DFT results

compound & case & functional & remark & XPS chemical shift of N 1s referenced to N bonded to 2 C and one Hf in TEMAHf vapor [eV] \\
\hline
α-cristobalite SiO2(101) with 4.9 single silanols per nm² & N atom (in C8H23HfN4; bonded to 2 C and Hf; one of 2 alike) of the adsorbed product of the step O-Hf(NEtMe)3* + Me2NNH2 → O-Hf(NEtMe)2(NHNMe2)* + HNEtMe (earlier: Hf(NEtMe)4 binds at O-H and loses NEtMe as HNEtMe), coverage 0.61 per nm² & PBEsol ΔSCF on r2SCAN+rVV10 geometries & not checked against measurements; the product may have lower forms & -0.16 \\